compound; space group; system; functional; remark; result
Ca3Ag2Zn; C2/m; -; DFT-PBEsol; -; N(E) within ~0.4 eV of EF 0.703 states/eV per atom
BaZnAl2; R-3m; -; DFT-PBEsol; -; softest optical mode frequency at q = 0 (negative if unstable) 60.62 1/cm
FeCo2Ni2; R-3m; -; DFT (r2SCAN); without LO-TO splitting; maximum zone-center phonon frequency (no LO-TO splitting) 292 1/cm
PtPdNi2; -; (11-20) film, about 8 Å thick, with cobalt in place of the outermost palladium; hybrid DFT (HSE06); -; net magnetic moment μ 0.8 μB/atom
FePt4Pd4 (1 1 0); I4/mmm; film thickness 11.6 Å; PBEsol+DMFT; -; computed Eg 0.0 eV
Mg2Pt6B; P4/mmm; neutral vacant Pt site (Va_Pt) (14-fold site), 36-site supercell, all Δμ = 0 relative to the elemental phases; hybrid DFT (HSE06); doubtful: it includes the strain energy of another functional's geometry; defect formation enthalpy ΔHf 0.9 eV
TiCo3; P63/mmc; -; DFT (r2SCAN); doubtful; formation enthalpy -0.2 eV per atom
InGa4As5 (1 0 0); I-4m2; film thickness 4.1 Å; HISS+SOC; -; CBM depth below vacuum 3.5 eV
Sr2SiO4 (distrontium silicate); Fddd; (0 1 0) surface plane, film thickness 10.2 Å; vdW-DF-cx; -; ionization potential 4.5 eV
BaPdGa6; P4/mmm; substitutional In impurity at the Pd site (In_Pd), substitution level 1/4; DFT (r2SCAN); -; "a-axis lattice constant 4.551 Å; lattice parameter c 8.020 Å; mean dopant-site bond length (CN = 8) 2.799 Å; lattice volume change on a per-atom basis 2.828 %"
Hf4TaN4; I4/m; (100) surface, 14.0 Å film; DFT-PBEsol; -; γ_surf 2.4 J/m^2
MnCo3Se4; P-43m; -; DFT (r2SCAN); -; a-axis lattice constant 5.619 Å
Hf4AlP; I422; (100) surface, 16.3 Å film; r2SCAN+SOC; doubtful: it includes the strain energy of another functional's geometry; γ_surf 2.5 J/m^2
NbMo2Al8; -; (100) film, about 14 Å thick (on the ordered crystal's own axes); hybrid DFT (HSE06); -; computed Eg 0.0 eV
RuCuAl3; I4mm; -; DFT (LDA); -; N(E) within ~0.4 eV of EF 0.323 states/eV per atom
Sr3Mg2Au3Sn; Amm2; -; hybrid DFT (HSE06); -; computed Eg 0.0 eV
LaRuPd2Al4; R-3m; neutral Al-on-La antisite defect (Al_La), 32-atom host supercell; hybrid DFT (HSE06); -; N(E) within ~0.4 eV of EF 0.342 states/eV per atom
KNaLaNbO5; P4/nmm; (100) surface, 8.6 Å film; DFT (r2SCAN); -; ionization potential 4.6 eV
TaNbGe4; C2/m; (100) surface, 8.5 Å film; DFT-PBEsol; -; γ_surf 1.5 J/m^2
ReB2-type WB2; P63/mmc; (10-10) surface, 5.0 Å film; DFT (r2SCAN); -; γ_surf 2.7 J/m^2
HgP2; P43212; -; HSEsol; -; computed Eg 1.9 eV
CuBiSF2; Cmcm; (100) surface, 3.8 Å film; hybrid DFT (HSE06); -; CBM depth below vacuum 2.8 eV
MgNi2O5; C2221; neutral vacant O site (Va_O) (next to 2 Mg and 2 Ni), 32-atom host supercell; HLE16; -; computed gap between the highest occupied and lowest unoccupied levels 0.000 eV
Ti6RhCu; Fmmm; substitutional Ag impurity at the Cu site (Ag_Cu), substitution level 1/4; r2SCAN+rVV10; doubtful: it includes the strain energy of another functional's geometry; energy of substitution 0.5 eV
TaPt2SSe5; P3m1; -; HSE06+D3(BJ); -; N(E) within ~0.4 eV of EF 0.192 states/eV per atom
LaRhAl5; P4/mmm; neutral La-on-Rh antisite defect (La_Rh), 28-atom host supercell; DFT (r2SCAN); doubtful: a label or description may not fit the structure that was computed; N(E) within ~0.4 eV of EF 0.425 states/eV per atom
LaFeCN (1 0 0); P4/nmm; film thickness 9.0 Å; WC; doubtful: it includes the strain energy of another functional's geometry; γ_surf 1.9 J/m^2
YAgSeTe; Cmm2; neutral Ag-on-Y antisite defect (Ag_Y) (next to 4 Se and 2 Te), 32-site supercell, all Δμ = 0 relative to the elemental phases; PET-MAD-S 1.6 (machine-learned potential); -; defect formation enthalpy ΔHf 5.2 eV
InHfZr4N4; Cm; -; PET-MAD-S 1.6 (machine-learned potential); -; formation enthalpy -1.1 eV per atom
Sr2CaPd3Sb4; P-4m2; -; SOGGA11; -; N(E) within ~0.4 eV of EF 0.415 states/eV per atom
Sb5Se8; F-43m; -; MACE-MPA-0 (machine-learned potential); -; atomic volume 33 Å^3/atom
SrHI (strontium hydride iodide); P4/nmm; sheet, 2L; rVV10; -; CBM depth below vacuum 2.9 eV